BaAuAl (P213) by r2SCAN -> average Bader volume per Ba atom 29.6 Å3, average Bader volume per Au atom 40.9 Å3, average Bader volume per Al atom 15.4 Å3